DFT results

compound; method; remark; log10 of an upper bound on the high-pressure rate constant in s⁻¹ (200 °C); log10 of an upper bound on the high-pressure rate constant in s⁻¹ (300 °C); log10 of an upper bound on the high-pressure rate constant in s⁻¹ (400 °C)
gas-phase reaction Zr(OEt)4 → Zr(OEt)3 + OEt; a collision-limit estimate on ωB97M-V//PBE0-D3(BJ); not checked against measurements; -30.2; -21.1; -14.7
the gas-phase reaction GeH3(OH) → GeH2(OH) + H; a collision-limit estimate on PBE0-D3(BJ); not checked against measurements; -19.9; -13.5; -8.9
gas-phase reaction SeCl(OMe) → SeCl + OMe; a collision-limit estimate on r²SCAN-D4//PBE0-D3(BJ); not checked against measurements; -6.0; -1.9; 1.0
the gas-phase reaction NbF4(OH) → NbF4 + OH; a collision-limit estimate on r²SCAN-D4//PBE0-D3(BJ); not checked against measurements; -29.3; -21.1; -15.3